First-principles data

With r²SCAN on HSE06 geometries, we obtain for a C_N center in zinc blende boron nitride (charge 0, spin 1/2, about C3v symmetry, nucleus: B with 3 N at 1.53 to 1.54 Å and 1 C at 1.74 Å, 1.74 Å from the atom with the most spin) (remark: in a test radical the isotropic part was over 25% off the all-electron value) an a_iso(¹¹B) of 33.8 MHz and a ¹¹B anisotropic hyperfine constant b (A∥ = a + 2b) of 16.0 MHz.

With DD-PBE0 on HSE06 geometries, we obtain for B_Si–V_O in α-quartz silicon(IV) oxide (charge 0, spin 1/2, about C1 symmetry, nucleus: B with 3 O at 1.36 to 1.37 Å, part of the defect, 3.6 Å from the atom with the most spin) an a_iso(¹¹B) of -0.82 MHz, a ¹¹B anisotropic hyperfine constant b (A∥ = a + 2b) of 0.86 MHz, a nuclear quadrupole coupling constant of ¹¹B of 3.47 MHz and a Voronoi atomic spin population ρ of 0.022 electrons.